compound  symmetry  system  theory  transverse speed of sound in a polycrystal [km/s]  elastic Debye temperature [K]
LaLuO₃  No. 74  -  GGA-PBEsol  2.834  386.3
Li2S  Pnma  -  r²SCAN  3.728  505.3
KSnH  No. 11  -  BEEF-vdW  1.701  182.0
ordered Mg₀.₂₅Cd₀.₂₅Zn₀.₂₅Hg₀.₂₅Te  No. 25  -  r²SCAN  1.665  173.2
Cu₂SnBi  No. 156  -  PET-OMat-S (machine-learned potential)  1.614  196.9
NbO-type MoN  -  -  GGA-PBEsol  5.027  740.6
ScHOSe  No. 11  -  r²SCAN  2.853  390.8
Na₂MgZrSeS₃  No. 12  C2/m order with 50% unlike pairs  PET-OMAD-S (machine-learned potential)  2.955  356.6